formula	case	method	remark	binding energy (positive if bound) relative to 2 free H atoms (charge +1 before and after) [eV]
complex of one sulfur vacancy and 2 hydrogen atoms near the interface of amorphous HfO₂ on single-layer MoS₂	1.5 Å into the monolayer MoS2 from interface 1	HSE06+D3(BJ)	one site in one model; the passivant doesn't stay bonded at the defect; a broken-symmetry spin state; its depth differs with its charge; not checked against measurements	7.99